1. Sr2PbGe2 (space group Cmmm, no. 65), (100) surface, 4.0 Å thick layer: rev-vdW-DF2 WF 3.54 eV